We ran r2SCAN+rVV10 on the Pr₃RhTe₄ (101̄1) surface (R3m) (remark: may be polar) and found that its surface energy is 0.56 J/m2.
We ran r2SCAN meta-GGA on GdHf₁₆Ta(CN₂)₉N₁₈ (P3) and found that its density is 8.12 g/cm³, its energy above competing phases is 14 meV/atom and its cohesive energy is 6.89 eV/atom.
We ran r2SCAN meta-GGA on the Sc₂Te₃ (0001) surface (R3̄m) and found that its ionization energy is 5.68 eV.
When the Nb₃N₅ (001) surface (Cmcm) is calculated with r2SCAN meta-GGA, the surface energy is 1.22 J/m2.
When PdPtS₄ (P2₁/c) (start: r²SCAN) is calculated with GW (G0W0 from r2SCAN), the calculated band gap is 1.15 eV.
We ran r2SCAN meta-GGA on ScTa₅C₆ (C2/m) and found that its volume is 11.2 Å³/atom.
We ran r2SCANh on Zn₄Be₁₂PoSe₁₅ (Cm) and found that its formation energy is -0.86 eV/atom.
When AgNbMoS₄ (Cmcm) is calculated with r2SCAN+rVV10, the shear modulus is 32 GPa and the Young's modulus is 85 GPa.
We ran r2SCAN+U on V₃(PO₄)₂ (P2₁/c) (remark: the magnetic order is undecided) and found that its largest atomic moment is 2.28 μB, its magnetisation is 0.23 T and its lead of parallel spins over the best other order is -34 meV per magnetic atom.
We ran r2SCAN meta-GGA on neutral V_Ga in calcite-type GaBO₃ and found that its change of the net moment by a vacancy is 3 μB.
When Zn₂AlSbN₄ (Pc) is calculated with r2SCAN+rVV10, the net magnetic moment is 0.00 μB/atom.
We ran r2SCAN meta-GGA on the LiAsTeO₆ (0001) surface (P3̄1c) and found that its surface energy is 0.26 J/m2.
We ran r2SCAN meta-GGA on Yb₃Ga₂Si₃O₁₂ (Ia3̄d) (remark: the magnetic order is undecided) and found that its largest atomic moment is 0.06 μB, its magnetisation is 0.01 T and its size of the spin polarisation at Fermi level is 90 %.
When hexagonal LiCdBO₃ is calculated with r2SCAN meta-GGA, the formation energy is -2.15 eV/atom.
When LiAlO₂ (Fd3̄m) is calculated with r2SCAN meta-GGA, the hole self-trapping energy is 0.85 eV and the depth of the self-trapped hole's level is 2.39 eV.
When the (11-20) surface of ScSn2 (P6222) is calculated with r2SCAN meta-GGA, the work function is 3.75 eV.